{"formula": "orthorhombic Cu2RbCsSSe", "sg": "Amm2", "xc": "GGA-PBEsol", "mean electron effective mass [electron masses]": 0.37}
{"formula": "monoclinic C4H11NO2", "sg": "P2_1/c", "case": "4.5 GPa", "xc": "r2SCAN+D4", "mean electron effective mass [electron masses]": 1.18}
{"formula": "triclinic C20H10N2", "sg": "P-1", "case": "6 GPa", "xc": "non-SCC DFTB+LJ (tight binding)", "remark": "doubtful", "mean electron effective mass [electron masses]": 7.43}
{"formula": "rhombohedral tin bismuth hafnium oxide (SnBi2HfO6)", "sg": "R3", "xc": "mBJ", "mean electron effective mass [electron masses]": 0.73}
{"formula": "triclinic As3SeS2Cl3", "sg": "P1", "case": "ordered P1 structure with 53% unlike-atom pairs", "xc": "DFT-LDA", "mean electron effective mass [electron masses]": 0.43}
{"formula": "monoclinic Cu4RbCsCl4I2", "sg": "Pm", "xc": "HSE", "mean electron effective mass [electron masses]": 0.37}
{"formula": "orthorhombic La2LiO3H", "sg": "Immm", "xc": "r²SCAN", "mean electron effective mass [electron masses]": 0.67}
{"formula": "gamma-TeO2", "sg": "P212121", "case": "+6.75% shear strain between [010] and [100]", "xc": "GLLB-SC", "mean electron effective mass [electron masses]": 0.77}
{"formula": "cubic double perovskite TaBiBa2O6", "case": "2.5 GPa", "xc": "GGA-PBEsol", "mean electron effective mass [electron masses]": 0.72}
{"formula": "orthorhombic Ge2N2O", "sg": "Cmc2_1", "case": "+1.12% shear, axes [100] and [010]", "xc": "r²SCAN", "mean electron effective mass [electron masses]": 0.32}
{"formula": "monoclinic PbSi4C5", "sg": "Cm", "xc": "GGA-PBEsol", "mean electron effective mass [electron masses]": 0.31}
{"formula": "orthorhombic PtGeS", "sg": "Pca2_1", "xc": "GGA-PBEsol", "mean electron effective mass [electron masses]": 0.24}
{"formula": "MgHgZn2Te4", "sg": "Aem2", "xc": "r2SCAN-L", "mean electron effective mass [electron masses]": 0.11}
{"formula": "YAlGaN3", "sg": "Imm2", "case": "on the lattice of YScGaN3", "xc": "r²SCAN", "mean electron effective mass [electron masses]": 0.16}
{"formula": "C7H10NO5P", "sg": "P-1", "case": "at 2 GPa", "xc": "r2SCAN+D3(BJ)-ATM", "mean electron effective mass [electron masses]": 2.30}
{"formula": "Al4As3Sb", "sg": "R3m", "xc": "N12", "mean electron effective mass [electron masses]": 0.33}
{"formula": "hexagonal LiIO3", "sg": "P6_3", "case": "uniaxially strained by +2% along [0001], zero transverse strain", "xc": "GGA-PBEsol", "mean electron effective mass [electron masses]": 0.77}
{"formula": "monoclinic C5H3Cl2HgI2N", "sg": "C2/c", "xc": "DFT-LDA", "mean electron effective mass [electron masses]": 1.26}
{"formula": "cubic Xe", "sg": "Fm-3m", "xc": "r2SCAN+D3(BJ)", "mean electron effective mass [electron masses]": 0.40}
{"formula": "trigonal Sn3Hf2S4Se6", "sg": "P3m1", "xc": "DFT-LDA", "mean electron effective mass [electron masses]": 0.49}
{"formula": "trigonal Al3Ga5Se5S3", "sg": "P3m1", "case": "3 GPa", "xc": "r2SCAN+D3(BJ)", "remark": "doubtful", "mean electron effective mass [electron masses]": 0.55}
{"formula": "monoclinic sodium silver manganese telluride (NaAgMnTe2)", "sg": "Cm", "case": "0.5 GPa", "xc": "r²SCAN", "mean electron effective mass [electron masses]": 1.11}
{"formula": "MgZnSe2", "sg": "Aem2", "xc": "r²SCAN", "mean electron effective mass [electron masses]": 0.17}
{"formula": "cubic calcium hafnium sulfide (Ca6HfS8)", "sg": "Fm-3m", "xc": "HSE", "mean electron effective mass [electron masses]": 0.54}